[DFT (r2SCAN)] sapphire (alumina), Arᵢ defect (remark: the guest may have taken a host atom's site): minimum Ar–Al interatomic distance in charge state +2 = 2.19 Å